Simulation summary

formula	symmetry	functional	result
TlSrSCl	R3m	r²SCAN+rVV10	energy offset between the first and second valence bands 0.55 eV
FeNi2	Pnma, No. 62	DFT-r2SCAN	Fe–Ni nearest-neighbor distance 2.45 Å